DFT results

Task: estimate the r²SCAN result for Au6CdY2 [No. 71].
Answer: E_f -0.65 eV atom⁻¹

Task: estimate the r²SCAN result for LuB3O6 [Cc].
Answer: E_f -2.89 eV atom⁻¹

Task: estimate the HSE06+D3 result for As2SSe2 [No. 166].
Answer: E_f -0.10 eV atom⁻¹

Q: What does GGA-PBEsol give for InMoSe2 [P63/mmc]?
A: The E_f is -0.47 eV atom⁻¹.

Q: What does r2SCAN+rVV10 give for wurtzite CdSe?
A: The E_f is -0.73 eV atom⁻¹.
Experiment gives it a formation enthalpy of -143.8 kJ/mol (α, 298.15 K, second law evaluation, transpiration vapour pressure).

Q: What does r²SCAN give for Ni3Si [Pm-3m]?
A: The E_f is -0.44 eV atom⁻¹.
In the lab, it shows a formation enthalpy of -149 kJ/mol (298 K).

Task: estimate the r²SCAN result for Ti4Ta3N8 [P-1].
Answer: E_f -1.61 eV atom⁻¹

Q: What does r2SCAN+rVV10 give for ordered BeSe0.8S0.2 [No. 115]?
A: The E_f is -0.99 eV atom⁻¹.